Calculated properties

α-quartz SiO2 (P3221), Mg on Si's site next to interstitial Na, charge -1, atom: Mg with 4 O at 1.84 to 1.94 Å and 1 Na at 2.63 Å, part of the defect | DFT-r2SCAN | ground-state q_Bader(Mg): 1.67 e
one Re atom on a free-standing trigonal-prismatic (1H) MoSe2 monolayer with two adjacent Se top-bottom pairs missing, as adsorbed | r2SCAN+rVV10 (remark: this method missed its lab check) | d⊥ from the sheet mid-plane: 1.22 Å
bare wurtzite ZnO(10-10), ordered monolayer of the thiol C6H6S (R-SH → RS* + H*, R = phenyl, H* on a surface anion), Γ = 3.98 molecules nm⁻², 2/cell | r2SCAN+rVV10 on rev-vdW-DF2 geometries (remark: this kind of calculation missed its lab check; such changes were mostly too negative) | work function change upon coating (vacuum level shift, no band bending): -0.81 eV
substitutional B at a top-layer Al site of the Al-terminated NiAl(100) surface | BEEF-vdW on rescaled rev-vdW-DF2 geometries (remark: the same calculation in rev-vdW-DF2 missed its lab check on pure metals) | segregation energy E_seg with respect to the same type of site at a depth of 5.7 Å (negative if this site is favoured): -1.17 eV
a-InGaZnO4 at a low density of 4.75 g/cm³, O atom (neighbours Ga at 1.87 Å (which has 4 O), In at 2.07 Å (5 O), In at 2.24 Å (6 O); 1.81 Å from the defect) at an O vacancy (charge +2; the missing O was bonded to 2 In and 1 Ga; nearest metals Ga at 2.1 Å, In at 2.3 Å, In at 3.2 Å, In at 3.2 Å and Zn at 4.0 Å), broadening of 1 eV, energy axis shifted so the ZnO peak matches experiment | r2SCAN with a full core hole (remark: such values missed their lab check; a learned potential made the glass; includes a lasting rearrangement of the glass) | O K-edge absorption onset at a cross section of 0.25 Mb: 531.53 eV | centre of gravity of the oxygen K-edge X-ray absorption spectrum over 528–548 eV: 538.47 eV | location of the 1st of 4 maxima in the O K-edge absorption cross-section: 533.0 eV | photon energy of O K-edge absorption peak 2 of 4: 535.3 eV | O K-edge XANES peak position (peak 3 of 4): 538.2 eV | energy of the 4th of 4 peaks in the oxygen K-edge X-ray absorption spectrum: 546.6 eV
CH3C(CH2)N* dissociation to CH3CN* and CH2* on the Si-terminated CoSi2(111) surface at a precoverage of 5.4 N nm⁻², periodic surface cell of 1.12 square nanometres | harmonic transition-state theory on optB88-vdW//rev-vdW-DF2 (remark: the same calculation in rev-vdW-DF2 missed its lab check on clean surfaces' barriers; the surface itself rearranges; the layer rearranges into a lower form than its reference; the layer has a lower arrangement that the search missed; the barrier may be too high, as the path starts above the reactants' lowest state; may include a further rebuilding of the surface; the layer is metastable) | log10 of the site-normalized backward rate constant in s⁻¹ at unit coverages, 300 °C: 2.1
hybrid organosilica glass (SiCOH) with CH2 substituted for one in four bridging oxygens (simulation cell Si32C16O48H32), reaction Si-O + H2S → Si-SH + H-O of one molecule with one Si-O bond, one bond selected for low ETS, r = 1.64 Å, θ(Si–O–Si) = 135°, nearest neighbors of attacked Si: 3 O and 1 C, of leaving O: 2 Si | r2SCAN+rVV10 (remark: this method missed its lab check on reaction energies; the glass is a bond-switching model) | G(products) − G(reactants) at 25 °C with each gas at 1 bar: 1.28 eV | G(products) − G(reactants) at 400 °C with each gas at 1 bar: 1.88 eV | G(products) − G(reactants) at 900 °C with each gas at 1 bar: 2.62 eV
clean TiN(100), C atom (in C4H10N; bonded to N and 3 C) of the adsorbed product of the step SiH2(NHtBu)2 → SiH2(NHtBu)* + NHtBu*, coverage = 0.86/nm2 | PBEsol ΔSCF on r2SCAN+rVV10 geometries (remark: its lab check passed, but had no case like this; the program warned about the relaxation's electronic state; the product may have lower forms; the hole is probably overscreened in this small cell) | C 1s core-level binding energy relative to EF (calibrated against one experimental peak): 286.94 eV
β-Ga2O3, Na_Ga center, octahedral Ga position, charge q = 0, defect density 1e20 cm⁻³ | r2SCAN + T-matrix and Boltzmann transport (remark: this method missed its lab check; rough, as an atom is too loosely held to be harmonic) | average phonon-defect scattering rate at 1.5 THz due to the mass difference only: 0.17 ns⁻¹ | average phonon-defect scattering rate at 2 THz due to the mass difference only: 0.59 ns⁻¹ | average phonon-defect scattering rate at 3 THz due to the mass difference only: 2.4 ns⁻¹ | average phonon-defect scattering rate at 4 THz due to the mass difference only: 12 ns⁻¹ | average phonon-defect scattering rate at 6 THz due to the mass difference only: 43 ns⁻¹
bare Ru(0001), band of the Ru-O stretch of O bonded to C and Ru (2 modes per cell) at the reacting site before the step W(CO)5* → W(CO)4* + CO* (earlier: W(CO)6 dissociates at its bond to CO), 1.0 nm² cell | r2SCAN+rVV10 (remark: such values missed their lab check in r2SCAN+rVV10) | ω_harm (lowest mode of the band): 307 1/cm | highest harmonic normal-mode frequency within the band: 325 1/cm
gas-phase reaction SiF(OH)3 + H2O → Si(OH)4 + HF | ωB97X-D3(BJ) | entropy of reaction at 298 K and 1 bar: -22.0 J/(mol K) | change in zero-point energy on reaction: -0.9 kJ/mol
amorphous mixed oxide of indium, gallium and zinc in the atomic proportions 5:1:6, O atom (bonded to 3 In and 1 Ga at 1.89 to 2.26 Å), quenched sample no. 7, free of defects | DFT-r2SCAN (remark: such values missed their lab check; a learned potential made the glass) | ¹⁷O NMR quadrupolar coupling parameter C_Q: -1.80 MHz | asymmetry ηQ of the quadrupole coupling tensor: 0.77
polar orthorhombic (Pca21) HfO2 with Ca on 6.25% of the cation sites and W on 6.25% of the cation sites, zero external stress, random alloy modelled by one Hf28Ca2W2O64 SQS | DFT-HSE06 (remark: not checked against measurements) | average high-frequency dielectric constant ε∞: 4.47
gaseous Mo(CH2CHCHCH2)2(C2H5)I | ωB97X-D3(BJ) | total dipole moment: 5.08 D
atomic F adsorbed on Ir(100) | RPBE//rev-vdW-DF2 (remark: the same calculation in rev-vdW-DF2 missed its lab check on binding energies) | harmonic ΔG_ads at 200 °C, 10 Pa: -2.35 eV | harmonic ΔG_ads at 300 °C, 10 Pa: -2.14 eV | harmonic ΔG_ads at 400 °C, 10 Pa: -1.93 eV
beta-Si3N4, Ir_Si center, q = +1, defect density 1×10²⁰ cm⁻³, without phonon-carrier scattering | PBEsol (partly with r2SCAN force constants) + T-matrix and Boltzmann transport (remark: the same calculation in r2SCAN missed its lab check on dopants that give free carriers; this method makes the pure crystal's conductivity far too high) | average phonon-defect scattering rate at 2 THz due to the mass difference only: 9.8 ns⁻¹ | average phonon-defect scattering rate at 3 THz due to the mass difference only: 130 ns⁻¹ | average phonon-defect scattering rate at 4 THz due to the mass difference only: 450 ns⁻¹ | average phonon-defect scattering rate at 6 THz due to the mass difference only: 130 ns⁻¹ | average phonon-defect scattering rate at 8 THz due to the mass difference only: 79 ns⁻¹ | average phonon-defect scattering rate at 12 THz due to the mass difference only: 66 ns⁻¹
the gas-phase ligand exchange InHCl2 + SiH4 → InH2Cl + SiH3Cl | ωB97X-D3(BJ) | R_In–Cl (reacting bond in reactant 1): 2.30 Å | MBO of the reacting In–Cl bond in reactant 1: 1.02 | atomic charge of In in the first reactant from Hirshfeld population analysis: 0.62 e | length of the reacting Si–H bond in the second reactant: 1.48 Å | MBO(Si–H) for the reacting bond in the second reactant: 0.96 | Hirshfeld charge on Si in the second reactant: 0.29 e
TaN (Fm-3m), free-standing 1.09 nm thick (110) film, 7 atomic layers, 300 K, current along [001] | RPBE on rescaled r2SCAN geometries (remark: not checked against measurements) | ballistic conductance per unit width for a Fermi level shift of -0.2 eV: 12.0 G₀/nm | ballistic conductance per unit width for a Fermi level shift of -0.1 eV: 11.9 G₀/nm | ballistic conductance per unit width for a Fermi level shift of +0.1 eV: 9.90 G₀/nm | ballistic conductance per unit width for a Fermi level shift of +0.2 eV: 9.27 G₀/nm
amorphous Si2N2O with surface concentrations [NH2] = 1.7 nm⁻², [OH] = 3.4 nm⁻² and [NH] = 3.4 nm⁻², etch step (*NH)2(*O)SiF + HCl(g) → (*NH)2SiClF + *OH (HCl breaking the Si-O back bond), reactant geometry at the Si center: r(Si-F) = 1.59 Å, r(Si-O) = 1.64 Å, r(Si-N) = 1.69, 1.71 Å, the 1.64 Å bond dissociates, in-plane cell area 1.18 nm² | r2SCAN+rVV10 (remark: this method missed its lab check on barriers; a higher saddle may lie on the way; a proton is already shared or passed in the adsorbed state; its edge-sharing tetrahedra may be unusually reactive; one patch of a glass that a learned potential made; one site of one small amorphous model; the surface is metastable, as it has a lower form) | reaction barrier measured from the adsorbed initial state: 1.89 eV
C on Si's site with added H near the interface of SiO2 on Si0.75Ge0.25(001) strained to Si, depth in Si0.75Ge0.25 = 3.5 Å, relative to interface 1 | DFT-r2SCAN (remark: one site in one model; not checked against measurements) | passivation reaction energy relative to H2 molecules, with the Fermi level at Si0.75Ge0.25 midgap (negative if exothermic): 0.14 eV
the reaction MoHCp(CO)3* → MoH(cyclo[CCHCHCHCH])(CO)3* + H* on Mo(110) precovered with 11.4 O per nm², 1.75 nm² cell | harmonic transition-state theory on RPBE//rev-vdW-DF2 (remark: a bond is so stretched that an adsorbate may be little more than its pieces; it may split as it lands; the layer has a lower arrangement that the search missed; the barrier may be far too high, as the path may not begin at the reactant's lowest pose; may be too fast, as any rise to the separated fragments isn't counted) | log10 of the forward rate constant in s⁻¹ at 200 °C: -13.2 | log10 of the forward rate constant in s⁻¹ at 300 °C: -8.7 | log10 of the forward rate constant in s⁻¹ at 400 °C: -5.5
a free-standing (111) film of 2 cation layers cut from polar orthorhombic (Pca21) HfO2, polar axis c, 1×2 cell, with 1 × (O²⁻ added on the positive face and O²⁻ taken off on the negative face) per 90 Å² cell, faces named by its polarization as cut | HSE06 on r2SCAN+rVV10 geometries (remark: not checked against measurements; the film left that phase as it relaxed, and what it became depends on the search; the k-mesh can miss a band edge) | EA of the negatively polarized surface: 2.04 eV
H-terminated Si(001)-(2×1) under −3.0% biaxial strain, neutral Al atom on Si's site, computational cell spanning 2.22 nm^2 | HSE06-D3(BJ)//r2SCAN+rVV10 (remark: its k-points omit Γ, so the gap may be too wide) | theoretical gap of the thin slab with its surface states (with Al in the top atomic layer, without that site's H): 1.53 eV | highest occupied level of the slab (with Al in the top atomic layer, without that site's H, relative to vacuum): -5.02 eV | lowest unoccupied level of the slab (with Al in the top atomic layer, without that site's H, relative to vacuum): -3.50 eV
monoclinic ZrO2 (P21/c), La_Zr-Hf_Zr complex, charge 0, spin 1/2, about C1 symmetry, nucleus: O with 1 Hf at 2.04 Å, 1 O at 2.11 Å, 1 Zr at 2.12 Å and 1 La at 2.38 Å, with the most spin | r2SCAN on HSE06 geometries (remark: a lower, rearranged state exists; in a test radical the isotropic part was over 25% off the all-electron value) | ¹⁷O isotropic hyperfine coupling constant: -77.4 MHz | anisotropic part b of the ¹⁷O hyperfine interaction (A∥ = a_iso + 2b): -75.1 MHz
(10-10) surface of AlN with one NH2 group bound to each outermost aluminum atom and one hydrogen atom to each outermost nitrogen atom, surface N atom (bonded to 2 H and Al, and to Zr of the adsorbate; 0.1 Å above the adsorbate-free surface's top heavy atom; one of 2 alike) beside intact adsorbed ZrCl4, coverage = 1.08/nm2 | r2SCAN+rVV10 | internuclear distance of the nitrogen-hydrogen bond: 1.02 Å | internuclear distance of the nitrogen-aluminum bond: 1.88 Å | surface–adsorbate N–Zr bond length: 2.37 Å
Ti(C6H6)2/SiH4 thermal ALD process for TiSi2 on Si-terminated C49 TiSi2(021) (a < c < b setting), doses: 10 Pa for 2 s then 100 Pa for 10 s, with 5 s purges | a mean-field microkinetic model on r2SCAN+rVV10//rev-vdW-DF2 (worse than guessing on published processes) (remark: this model missed its lab check; growth from the precursor alone may be false; the model has no sink for the precursor's carbon, so any that stays limits growth; no growth of TiSi2, with solid SiC favoured; that may be false, as this functional puts deposition too far uphill; not yet steady) | net Si GPC at 400 °C: 0.00 atoms/nm² | net Ti GPC at 400 °C: 0.00 atoms/nm²
amorphous mixed oxide of indium, gallium and zinc in the atomic proportions 3:2:1, In atom (with a share of the trapped electrons; neighbours O at 2.11, 2.13 and 2.18 Å; nearest metal In at 2.88 Å; 3.01 Å from the defect) at interstitial H (charge -1; as a hydroxyl; nearest metals Ga at 2.6 Å, In at 2.7 Å, In at 2.8 Å, In at 3.0 Å and In at 3.4 Å) | DFT-r2SCAN (remark: a learned potential made the glass; it may ionize in a larger cell; metals trap two of the electrons, and in HSE06 such forms are almost never as stable as charge +1) | increase in s-electron count within the atomic sphere relative to the same atom without the defect: 0.18
Pca2_1 ZrO2 (100) slab in vacuum (6 cation layers), polar axis ∥ c, uncapped, 1×2 cell, Zr-site Lu doping in the surface cation plane, 2 Lu and 1 O vacancy per 51 Å² | one-shot HSE06 on r2SCAN+rVV10 orbitals and geometries (remark: not checked against measurements; the doped film is only metastable) | solution energy of lutetium for host + bixbyite Lu2O3 → Lu-doped host + monoclinic ZrO2: 0.285 eV per Lu
glassy In2O3, O atom (bonded to 3 In at 2.02 to 2.12 Å) (the lower in coupling of 2 such), quenched sample no. 6, free of defects | DFT-r2SCAN (remark: such values missed their lab check; a learned potential made the glass) | ¹⁷O NMR quadrupolar coupling parameter C_Q: 5.28 MHz | asymmetry ηQ of the quadrupole coupling tensor: 0.47
amorphous gallium-zinc oxide (1:1 Ga:Zn), Zn atom (bonded to 4 O; 3.15 Å from the defect) at an O vacancy (charge +2; the missing O was bonded to 2 Ga and 1 Zn; nearest metals Zn at 1.6 Å, Ga at 2.2 Å, Ga at 2.6 Å, Zn at 3.2 Å and Ga at 3.3 Å) | DFT-r2SCAN (remark: not checked against measurements; a learned potential made the glass; includes a lasting rearrangement of the glass; without the cell's charged background, about 0.2 eV higher per unit of positive charge; with the core hole its sign may differ) | initial-state contribution to the Zn 1s binding energy shift from the average over Zn atoms in the defect-free film: -0.02 eV | Zn 1s binding energy shift in the initial-state approximation, relative to the same atom without the defect: -0.04 eV
V_O with NH added, near the amorphous HfO2/amorphous In2O3 interface, 2.0 angstroms inside the HfO2 (amorphous) from interface 1 | HISS (remark: one site in one model; a metastable level in HSE06; the passivant doesn't stay bonded at the defect; a nearby site is lower; a lower state of another sort isn't counted; includes a wider rearrangement of the stack; the same calculation in HSE06 missed its lab check) | thermodynamic transition level ε(+5/+4) relative to the valence band maximum of amorphous In2O3: 1.26 eV
orthorhombic Sb2S3, Pt_i center | G0W0@r2SCAN + r2SCAN+rVV10 relaxation energies (remark: a lower state may be missing; spin-orbit coupling matters here, and is left out; less sure for a partly filled d or f shell; not converged with the cell's size; not checked against measurements) | (4+/0) level relative to the valence band maximum: 0.65 eV